BaSr2Pb3Se5S (space group P1) by HSE06 hybrid DFT => highest phonon frequency at q = 0 for the cell used in the calculation 187.8 cm-1, energy of mixing ΔE_mix (reference states: BaSr2Pb3S6 and BaSr2Pb3Se6, both in space group C2/m) 3.709 meV atom⁻¹
TaPt3 (space group Fmmm, No. 69) by PET-OMat-S (machine-learned potential) => highest phonon frequency at q = 0 for the cell used in the calculation 174.5 cm-1
PbS2 (space group I4/mcm, No. 140) by BEEF-vdW => highest phonon frequency at q = 0 for the cell used in the calculation 474.5 cm-1
Cs2Rb2TeHI (space group Imm2, No. 44) by HSE06 hybrid DFT => highest phonon frequency at q = 0 for the cell used in the calculation 656.5 cm-1, energy of mixing ΔE_mix (reference states: Cs4TeHI and Rb4TeHI, both in space group I4mm) 6.501 meV atom⁻¹
CuAlSeTe (space group I212121, No. 24) by DFT (PBEsol) => highest phonon frequency at q = 0 for the cell used in the calculation 333.7 cm-1
YFAt2 (space group Cm, No. 8) by PET-MAD-S 1.6+D3(BJ) (machine-learned potential) => highest phonon frequency at q = 0 for the cell used in the calculation 319.8 cm-1
Co2NiMgC (space group P4/mmm, No. 123) by r2SCAN meta-GGA (remark: doubtful: a missing or small moment may come from starting with too little spin, or none) => highest phonon frequency at q = 0 for the cell used in the calculation 761.3 cm-1
Sc2BrCl5 (space group P1, No. 1) by HSE06+D3 => highest phonon frequency at q = 0 for the cell used in the calculation 355.0 cm-1, energy of mixing ΔE_mix (reference states: ScBr3 and ScCl3, both in space group R-3) 1.754 meV atom⁻¹
Ba2Ga4Te3Se5 (space group Pm, No. 6) by HSE06 hybrid DFT => highest phonon frequency at q = 0 for the cell used in the calculation 273.6 cm-1, energy of mixing ΔE_mix (reference states: BaGa2Te4 and BaGa2Se4, both in space group Cccm) 11.59 meV atom⁻¹
Ga2Al2Te5S (space group Cm, No. 8) by MACE-MPA-0+D3(BJ) (machine-learned potential) (remark: doubtful: this method may have relaxed the cell to another structure than the given one) => highest phonon frequency at q = 0 for the cell used in the calculation 317.2 cm-1, energy of mixing ΔE_mix (reference states: GaAlS3 and GaAlTe3, both in space group Cmc21) 20.81 meV atom⁻¹
Nb2O5 (space group Pmmn) by r2SCAN+D3(BJ) => highest phonon frequency at q = 0 for the cell used in the calculation 984.8 cm-1
Cs2BiSbN2 (space group Cm) by PET-OMAD-S (machine-learned potential) => highest phonon frequency at q = 0 for the cell used in the calculation 2074 cm-1, energy of mixing ΔE_mix (reference states: CsBiN and CsSbN, both in space group C2/m) -0.764 meV atom⁻¹